Simulation summary

[r²SCAN+rVV10] Hg2OCl (C2/c): bulk modulus K = 62 GPa